Task: estimate the HSE06 on r2SCAN geometries result for an O atom (bonded to 3 In; 3.31 Å from the defect) at interstitial H (charge -1; as H on metal; nearest metals Zn at 1.7 Å, Zn at 1.8 Å, In at 2.4 Å, In at 3.2 Å and Ga at 3.2 Å) in amorphous In-Ga-Zn oxide (In:Ga:Zn = 4:2:3) (remark: such values missed their lab check; a learned potential made the glass; usually not the lowest form at this charge; includes a lasting rearrangement of the glass).
Answer: ¹⁷O quadrupole coupling constant (C_Q) 5.90 MHz

Q: What does r2SCAN meta-GGA give for a Zn atom (bonded to 4 O; 3.25 Å from the defect) at an O vacancy holding one H (charge +1; as H on metal; the missing O was bonded to 2 In and 1 Ga; nearest metals Ga at 1.8 Å, In at 2.3 Å, In at 2.7 Å, Zn at 3.2 Å and In at 3.5 Å) in low-density amorphous InGaZnO4 (4.75 g/cm³) (remark: not checked against measurements; a learned potential made the glass; without the cell's charged background, about 0.2 eV higher per unit of positive charge; with the core hole its sign may differ)?
A: The initial-state contribution to the Zn 1s binding energy shift from the average over Zn atoms in the defect-free film is -0.47 eV and the initial-state contribution to the Zn 1s binding energy shift, referenced to the same atom with no defect present is 0.09 eV.

Q: What does RPA+rSE@PBEsol//r2SCAN+rVV10 give for SiMe3(NMe2) adsorbed on hydroxylated monoclinic HfO2(001), with 7.6 bridging OH per nm² (adsorbed as the whole molecule, 0.95 per square nanometre) (remark: not checked against measurements)?
A: The adsorption energy, defined as E(adsorbate/surface) − E(surface) − E(free adsorbate) is -0.93 eV.

Task: estimate the PBEsol + dilute-defect thermodynamics with r2SCAN vibrations result for an aluminum vacancy defect in ZrAl (Cmcm) (remark: the same calculation in r2SCAN missed its lab check on diffusion in compounds).
Answer: lg cd at thermal equilibrium, 400 °C, stoichiometric material, cd per lattice site -15.4, base-10 logarithm of the equilibrium number of defects per lattice site at 400 °C in off-stoichiometric material with 0.2 at.% excess aluminum -18.3 and base-10 logarithm of the equilibrium number of defects per lattice site at 400 °C in off-stoichiometric material with 0.2 at.% excess zirconium -12.6

Task: estimate the r2SCAN+rVV10 result for the reaction Cl(g) → Cl(surface) on initially bare Al(110), after adsorbing 4.4 Cl per nm² (0.90 nm² cell) (remark: this method missed its lab check).
Answer: average ΔE of reaction over the coverage range from zero to the present coverage -3.82 eV

Q: What does RPBE//rev-vdW-DF2 give for CH3NCH(ads) → CH3NC(ads) + H(ads) on the Cu(111) surface?
A: The activation energy (Ea) relative to the adsorbed reactant state is 0.77 eV.

Task: estimate the r2SCAN meta-GGA result for one O atom captured by the Al monovacancy in NbAl3 (niobium trialuminide) (I4/mmm) (energetically most favorable Al site) (remark: not checked against measurements; includes the vacancy's move to another kind of site).
Answer: log₁₀ cv for 50% O trapping at 100 °C (cv in vacancies per host atom) -9.1, log₁₀ cv for 50% O trapping at 400 °C (cv in vacancies per host atom) -5.4 and log₁₀ cv for 50% O trapping at 800 °C (cv in vacancies per host atom) -3.7

Task: estimate the RPBE result for a single Rh adatom at a close-packed step of Ta(110) (remark: the same calculation in r2SCAN+rVV10 missed its lab check on barriers).
Answer: upper-terrace diffusion barrier (hopping) 0.592 eV, ledge diffusion barrier, hopping at the foot of the step 0.519 eV, step-descent barrier by hopping, from the upper step edge 1.418 eV, excess energy of the hop-down transition state over the terrace-hop transition state 0.860 eV, Eex for descent of the step (from the upper edge) 1.014 eV and step-edge (Ehrlich–Schwoebel) barrier for interlayer exchange, descent saddle minus terrace saddle 0.456 eV

Q: What does HSE06-D3(BJ)//r2SCAN+rVV10 give for the reaction SiHCl3(g) + H* → SiHCl2* + HCl(g) (exchange with a surface group; the two bonds swap partners) at a surface Si atom on Si(111) with hydrogen termination (in-plane supercell area of 1.15 nm²) (remark: its k-points omit Γ, so the gap may be too wide)?
A: The theoretical E_gap (thin slab, incl. surface states, before reaction) is 1.68 eV, the E_HOMO (slab, vs. vacuum, before reaction) is -5.24 eV, the slab ε_LUMO referenced to the vacuum level (before reaction) is -3.56 eV, the theoretical thin-slab Eg at the TS including surface states is 1.68 eV, the theoretical gap between the highest occupied and lowest unoccupied levels of the reacted thin slab (surface states included, any gaseous product removed) is 1.68 eV and the E_HOMO (slab, vs. vacuum, after reaction, any gas product removed) is -5.52 eV.

Task: estimate the ωB97M-V//r2SCAN+rVV10 result for Ru(EtCp)2 adsorbed on bare AlN(10-10) (coverage 0.59 per nm², intact) (remark: not checked against measurements; partly dissociated, with a bond stretched by over 18%).
Answer: adsorption energy, defined as E(adsorbate/surface) − E(surface) − E(free adsorbate) -1.54 eV

Task: estimate the r2SCAN meta-GGA result for an O atom (bonded to 4 Zn; 3.08 Å from the defect) at an O vacancy holding two H (charge +2; as one H on metal and a hydroxyl; the missing O was bonded to 1 Ga and 3 Zn; nearest metals Ga at 1.9 Å, Zn at 1.9 Å, Zn at 2.1 Å, Zn at 2.8 Å and Zn at 3.3 Å) in amorphous gallium-zinc oxide (1:2 Ga:Zn) (remark: not checked against measurements; a learned potential made the glass; without the cell's charged background, about 0.2 eV higher per unit of positive charge; with the core hole its sign may differ).
Answer: initial-state contribution to the O 1s binding energy shift from the average over O atoms in the defect-free film 0.40 eV and initial-state contribution to the O 1s binding energy shift, referenced to the same atom with no defect present 0.27 eV

Task: estimate the r2SCAN+rVV10//rev-vdW-DF2 result for the step Si2H6* + F* → SiH3SiH2* + HF* on the Si-terminated (111) facet of the C54 phase of TiSi2 (remark: not checked against measurements).
Answer: reaction energy relative to isolated adsorbed species, without coadsorbate interactions 0.90 eV